DFT results

transition-state theory on rev-vdW-DF2//r²SCAN+rVV10 (no better than guessing on published processes) predicts that the initial uptake of tris(dimethylamino)silane after the inhibitor (dimethylamino)trimethylsilane (100 Pa; a full layer wherever it stays) on bare Ru(0001) vs. a-SiO2 (4.1 OH/nm²) (under 10 Pa of precursor) (remark: this method missed its lab check on sticking probabilities; first steps on ideal surfaces, not a film's selectivity; one patch of a glass that a learned potential made; the slab has a lower form; this approach missed its lab check on selectivity; uptake on Ru(0001) is rough; uptake on SiO2 is rough) has a log10 of the ratio of the uptake rate on Ru(0001) to that on SiO2 at 150 °C of 17.8 and a log10 of the ratio of the uptake rate on Ru(0001) to that on SiO2 at 250 °C of 14.6.